Computed values

crystal  space group  system  observed  method  result
AcZnPuO6  P312  -  -  r2SCAN+U  mean Zn Bader volume 8.9 Å^3; mean Ac Bader volume 22.9 Å^3; mean Pu Bader volume 12.9 Å^3; mean O Bader volume 15.2 Å^3
AlGa3Ag4Ca2  P-4m2  -  -  DFT-r2SCAN  mean Ca Bader volume 14.8 Å^3; mean Ag Bader volume 25.0 Å^3; mean Ga Bader volume 20.3 Å^3; mean Al Bader volume 13.8 Å^3
sarabauite CaSb10O10S6  -  121Sb Mössbauer spectrum  -  DFT-r2SCAN  mean isomer shift δ with respect to InSb -4.08 mm/s
In8RhSc2  P4/mmm  -  -  DFT-r2SCAN  mean Sc Bader volume 13.2 Å^3; mean Rh Bader volume 21.0 Å^3; mean In Bader volume 24.5 Å^3
NiFeSnO4  Imma  -  -  r2SCAN+U shifted to the HSE06 gap  refractive index in the long-wavelength limit 2.01; high-frequency dielectric constant 4.06; n at 589 nm 2.08; long-wavelength birefringence 0.048; Δn(589 nm) 0.058; direct absorption onset at α = 1 μm⁻¹ 3.23 eV
delafossite silver chromium dioxide  -  -  band gap 1.68 eV  DFT-HSE06  computed energy gap 3.14 eV
GaIn2Zr  I4/mmm  -  -  DFT-r2SCAN  modulus of rigidity (G) 62.9 GPa; Young modulus 154 GPa; Poisson's ratio 0.22; density 7.86 g/cm^3; hydrostatic bulk modulus 92.8 GPa; universal anisotropic index 0.53
Cu2ZrAs2  P-3m1  -  -  DFT-r2SCAN  bulk modulus B_0 119 GPa